First-principles data

| crystal | system | theory | solute-to-nearest-Rh distance for the W solute [Å] | q_Bader of the W solute [e] | Voronoi atomic volume of segregated W [Å^3] |
|---|---|---|---|---|---|
| W segregated at the Σ7 (321)[-111] symmetric tilt grain boundary in fcc Rh | lowest-energy site, one solute atom per 0.81 nm² | DFT (r2SCAN) | 2.58 | 1.18 | 13.3 |